Calculated properties

## Hf₀.₅Zr₀.₅O₂:Gd (Pca2₁, 18.8% cation-site substitution, 4.69% of O sites vacant for charge balance), fully relaxed (zero stress), one Hf₁₃Zr₁₃Gd₆O₆₁ SQS realization, single ferroelectric domain, Voigt axes 1 ∥ long lattice vector and 3 ∥ P counted from fluorite
HSE06 results
remark: not checked against measurements; the polar phase is strongly distorted; a more distorted form of the stress-free polar phase is lower
C11: 311 GPa
C22: 370 GPa
C33: 366 GPa
C23: 129 GPa
C13: 100 GPa
C12: 125 GPa

## rhodium monosilicide (RhSi) (space group Pnma), chlorine displaced off-center from the rhodium lattice site
RPBE results
remark: not checked against measurements; may depend on the cell's size
ΔEf relative to the most stable Cl site (Rh-rich limit set by E_f = 0 for a native defect): 4.00 eV
ΔEf relative to the most stable Cl site (Si-rich limit set by E_f = 0 for a native defect): 0.00 eV
formation energy relative to the most stable Cl site, at the midpoint of the chemical potential range: 1.16 eV

## a-InGaZnO₄ (cooling rate 270 K/ps), In atom (with a share of the trapped electrons; neighbours O at 2.12, 2.19, 2.27, 2.34 and 2.37 Å; nearest metal Ga at 2.76 Å; 2.04 Å from the defect) at an O vacancy (charge 0; the missing O was bonded to 2 In and 1 Ga; nearest metals Ga at 1.1 Å, In at 2.0 Å, In at 3.0 Å, Zn at 3.2 Å and In at 3.6 Å)
r²SCAN results
remark: not checked against measurements; a learned potential made the glass; includes a lasting rearrangement of the glass; with the core hole its sign may differ
initial-state In 1s core-level shift (CLS) from the mean In binding energy in the defect-free film: 0.18 eV
initial-state ΔBE(In 1s) vs. the same atom without the defect: 0.05 eV

## the gas-phase reaction WOF2 → WOF + F
a collision-limit estimate on r²SCAN-D4//PBE0-D3(BJ) with Lindemann falloff results
remark: not checked against measurements; the products need a change of spin
upper bound on the rate constant as log10(k/s⁻¹), 300 °C, 100 Pa N₂: -39.3

## the gas-phase ion-pair formation e⁻ + ReH3 → ReH2⁺ + H⁻ + e⁻
CCSD(T)//ωB97X-D3(BJ) results
remark: not checked against measurements; a ground state's spin is unsure
0 K thermochemical threshold energy: 9.42 eV

## free-standing (110) slab of tetragonal (P42/nmc) ZrO₂ with 6 cation layers, indices for (a, b, c) = (3.6, 3.6, 5.2) Å, 1 NH₃(ads) per 26 Å² on each side
r²SCAN+rVV10 results
remark: not checked against measurements; it may have no barrier to the lower form; sensitive to the arrangement of H; only metastable
average bond length d of NH₂ with 2 cation neighbors on the lower-vacuum-level side: 2.33 Å
average Bader charge of NH₂ bridging 2 cations on the termination with the lower vacuum level: -0.62 e
mean cation–O bond length for 2-coordinate O on the lower-vacuum-level side: 2.04 Å
mean Bader charge on O atoms coordinated by 2 cations on the lower-vacuum-level face: -1.27 e
mean cation–O bond length for 3-coordinate O on the lower-vacuum-level side: 2.16 Å
mean Bader charge on O atoms coordinated by 3 cations on the lower-vacuum-level face: -1.36 e

## the gas-phase dissociative electron attachment e⁻ + Ta(SiMe3)Cl4 → Ta(SiMe3)Cl3 + Cl⁻
ωB97M-V//ωB97X-D3(BJ) results
remark: not checked against measurements
0 K thermochemical threshold energy: 0.27 eV

## TiB2 (space group P6/mmm), Ru migration by the interstitial mechanism
RPBE on r²SCAN geometries results
remark: not checked against measurements; may not be converged with the cell's size
highest saddle-point energy along the Ru diffusion path relative to bulk Ru: 10.77 eV

## gaseous HfI(NMe2)2, name: bis(dimethylamido)iodohafnium
PBE0-D3(BJ)//ωB97X-D3(BJ) results
remark: not checked against measurements
ionization energy without geometry relaxation: 6.08 eV
adiabatic ionization potential: 5.92 eV
adiabatic electron affinity (AEA): 0.42 eV

## Me-amd* + SiH₃* formation from SiH₃N(C(CH₃)(NCH₃))(CH₃)* on (111)-oriented, Si-terminated NiSi₂, Me-amd: N,N'-dimethylacetamidinate
harmonic transition-state theory on rev-vdW-DF2 results
remark: this method missed its lab check on barriers; it probably has a faster way to split
base-10 logarithm of the forward reaction rate constant in s⁻¹ at 200 °C: 8.3
base-10 logarithm of the forward reaction rate constant in s⁻¹ at 300 °C: 8.9
base-10 logarithm of the forward reaction rate constant in s⁻¹ at 400 °C: 9.4
log10 of the reverse reaction rate per site in s⁻¹ at unit coverages and 300 °C: 1.6
log10 of the reactive sticking coefficient at 300 °C: -1.1

## solid Ni(C12H28NP2SeTe)2 (C12H28NP2SeTe has SMILES CC(C)P(=[Se])(N=P([Te-])(C(C)C)C(C)C)C(C)C), molecular crystal in the P1̄ structure, primitive cell of 1 formula unit
r²SCAN+rVV10//rev-vdW-DF2 results
remark: the same calculation in rev-vdW-DF2 missed its lab check on differences between like compounds
E_sub (no ZPE or thermal corrections): 222.2 kJ/mol
latent heat of sublimation at 298 K: 220.4 kJ/mol

## rutile GeO₂, N on the O site (N_O), charge state q = 0, spin S = 1/2, defect density 1×10²⁰ cm⁻³
r²SCAN + T-matrix and Boltzmann transport results
remark: this method missed its lab check; leaves out scattering by the defect's spin or reorientation
300 K lattice thermal conductivity k⊥c: 43.6 W/(m·K)
κph(300 K) along c: 69.3 W/(m·K)